Computed values

crystal  space group  theory  mass per unit volume [g/cm³]  energy above the convex hull of competing phases [meV atom⁻¹]
RaNiO2  Cmcm  r²SCAN+U  7.13  47